(100)-oriented intermetallic CaScTiPt2 surface (I-4m2, tetragonal), 13.1 Å thick
functional: HSE06 hybrid DFT
density of states within about 0.2 eV of the Fermi energy: 0.626 states/eV per atom

(10-10)-oriented intermetallic Ta4Nb5 surface (P-3m1, trigonal), 16.1 Å thick
functional: HISS
density of states within about 0.2 eV of the Fermi energy: 1.059 states/eV per atom

(010)-oriented Sc6Se5Si surface (C2/m, monoclinic), 17.2 Å thick
functional: HSE06 hybrid DFT
density of states within about 0.2 eV of the Fermi energy: 0.425 states/eV per atom

Nb4AlGeC2 (P-6m2)
functional: DFT (PBEsol)
density of states within about 0.2 eV of the Fermi energy: 0.377 states/eV per atom

YNiGe2 (Cmcm), (100) surface, 8.1 Å film
functional: r2SCAN+rVV10
density of states within about 0.2 eV of the Fermi energy: 0.510 states/eV per atom

intermetallic Mn2Ga2Sn, (0001) slab, thickness ≈ 15 Å, indices referred to the ordered cell
functional: r2SCAN meta-GGA
density of states within about 0.2 eV of the Fermi energy: 0.623 states/eV per atom
near-E_F spin polarization: -38.60 %
maximum spin magnetic moment on a single atom: 3.528 Bohr magnetons

TaCo2B4 (Immm)
functional: DFT (PBEsol)
density of states within about 0.2 eV of the Fermi energy: 0.284 states/eV per atom
G_Hill: 207.7 GPa
E_VRH: 511.3 GPa
Poisson's ratio (Hill): 0.231
longitudinal wave speed c_L in a polycrystal: 7.782 km s⁻¹
S-wave velocity of the polycrystalline material: 4.604 km s⁻¹

(110)-oriented intermetallic Pd3NiCu2 surface (P4/mmm, tetragonal), 8.3 Å thick
functional: r2SCAN meta-GGA
density of states within about 0.2 eV of the Fermi energy: 0.530 states/eV per atom
near-E_F spin polarization: -55.58 %
maximum spin magnetic moment on a single atom: 1.152 Bohr magnetons

(0001)-oriented intermetallic TaRh3 surface (P6_3/mmc, hexagonal), 19.9 Å thick
functional: BEEF-vdW
density of states within about 0.2 eV of the Fermi energy: 0.770 states/eV per atom

(001)-oriented intermetallic Sr4Ag surface (I4/m, tetragonal), 8.1 Å thick
functional: rev-vdW-DF2
remark: doubtful
density of states within about 0.2 eV of the Fermi energy: 1.014 states/eV per atom

(110)-oriented intermetallic TiAuZn2 surface (F-43m, cubic), 4.4 Å thick
functional: BEEF-vdW
density of states within about 0.2 eV of the Fermi energy: 0.976 states/eV per atom

SrPt2SnAs (P21/m), (010) surface, 8.9 Å film
functional: rMS-RPBEl
density of states within about 0.2 eV of the Fermi energy: 0.496 states/eV per atom

La3Bi7 (Cmmm), (100) surface, 9.7 Å film
functional: HISS
density of states within about 0.2 eV of the Fermi energy: 0.387 states/eV per atom

(11-20)-oriented intermetallic BaPt2In surface (R-3m, rhombohedral), 4.6 Å thick
functional: DFT (PBEsol)
density of states within about 0.2 eV of the Fermi energy: 0.461 states/eV per atom

vanadium tungsten silicide VW2Si6 (C222, orthorhombic), (001)-oriented surface, 19.3 Å thick
functional: HISS
density of states within about 0.2 eV of the Fermi energy: 0.223 states/eV per atom

intermetallic MgPtIn, (100) slab, ≈14 Å thick, In → Al substitution at the outermost In sites
functional: HSE06 hybrid DFT
density of states within about 0.2 eV of the Fermi energy: 0.198 states/eV per atom